[MACE-MPA-0 (machine-learned potential)] ordered Ta0.5Nb0.5Au4 (No. 83): bulk modulus = 165 GPa
[MS-PBEl] InLaGeN2O2 (No. 156): calculated band gap = 1.05 eV
[vdW-DF3-opt2] Re2TaS4Se2 (No. 156): density of states within about 0.2 eV of the Fermi level = 0.735 states/eV per atom
[TM] NbZrCN (No. 51), -0.5% equibiaxial strain in (001): calculated band gap = 0.00 eV